According to r2SCAN, cubic MnFeNi6 (No. 225) has a net magnetization of 1.36 μB per atom. At the HSE06+D3 level, rock-salt PbTe (Fm-3m) shows a net magnetization of 0.00 μB per atom. According to r²SCAN+U, orthorhombic K3CoO4 (No. 42) has a net magnetization of 0.00 μB per atom. At the rev-vdW-DF2 level, orthorhombic Hg(NH2)Br (No. 51) shows a net magnetization of 0.00 μB per atom.